DFT (r2SCAN) run on Ta5 V1 [P4/mmm, no. 123], uniaxial [110] strain of -3% finished: lowest zone-center optical phonon frequency (negative if imaginary) = 51.81 cm^-1
DFT (r2SCAN) run on Ba1 N1 Sn1 [P42/mmc, no. 131] finished: mass density = 6.026 g/cm3, average nearest-neighbor distance = 2.430 Å, lattice parameter a = 4.362 Å, unit-cell edge length c = 7.822 Å, ⟨d⟩ from the Sn site to its 2 NNs = 2.181 Å